Simulation summary

## amorphous Al₂O₃ with 7.2 F atoms/nm², surface Al atom (bonded to F and 4 O, and to F of the adsorbate; 1.6 Å below the adsorbate-free surface's top heavy atom) beside intact adsorbed ClF3, coverage 0.90 per nm²
r2SCAN on r2SCAN+rVV10 geometries results
remark: one small patch, and a learned potential made the glass; the surface is metastable, as it has a lower form; partly dissociated, with a bond stretched by over 18%; a bond of the surface opens
atoms-in-molecules (AIM) charge on Al in the ground state: 2.53 e
QTAIM charge of Al in the presence of the core hole, including the hole's charge: 3.00 e